Compound & Case & Theory & Remark & Log10 of the prefactor of the reaction from the adsorbed state in s⁻¹ (250 °C) & Log10 of the rate constant of the reaction from the adsorbed state in s⁻¹ (250 °C) \\
\hline
SiOCH, modeled as methylated amorphous SiO₂ with 2.8 Si-CH₃ and 1.4 OH per nm² & reaction Ru(chd)(CO)3 → Ru(chd)(CO)2* + CO (Ru(chd)(CO)3 = tricarbonyl(1,3-cyclohexadiene)ruthenium) at a full inhibitor layer of bis(dimethylamino)dimethylsilane (bound by SiMe2(NMe2)2 + H* → SiC4H12N* + C2H7N; 0.7 per nm²), 1.45 nm² periodic slab, gas held at 10 Pa & transition-state theory on r2SCAN+rVV10 & not checked against measurements; a spectator ligand has slipped on or left its metal; from a constrained structure, not a true saddle; one patch of a glass that a learned potential made; the constraint may raise the top; the slab may have a lower form; the true top may be higher; with estimated vibrations & 12.7 & -9.9 \\
bare Ru(0001) surface & reaction AlCl3 → AlCl2* + Cl* at a full inhibitor layer of (dimethylamino)trimethylsilane (bound by SiMe3(NMe2) → SiC5H14N* + ½ H2; 1.9 per nm²), less one molecule per cell,, 1.57 nm² periodic slab, gas held at 10 Pa & transition-state theory on r2SCAN+rVV10 & not checked against measurements; an unconfirmed saddle; with estimated vibrations & 13.1 & 12.0 \\